DFT results

H-terminated Ge(110) surface, one H atop each top Ge atom, after Br substitution of 2.2 H nm⁻², lateral cell area of 1.36 nm² by RPBE//r²SCAN+rVV10 (remark: r2SCAN+rVV10 missed its lab check on level shifts) → surface-modification-induced change in vacuum level relative to the electrostatic potential at the slab center 0.61 eV
MoCl₅ adsorbate on a hydroxylated Y₂O₃(111) surface (bixbyite structure) with a bridging OH coverage of 3.1 per nm², coverage 0.52 per nm², reacted: split into MoOCl4 (with O from the surface, on Y) and Cl (on Y), 1 Mo-Cl bond opened by ωB97M-V//r²SCAN+rVV10 (remark: not checked against measurements; other products may be lower) → reaction energy for chemisorption from the gas, with reaction at the surface (negative = exothermic) -4.87 eV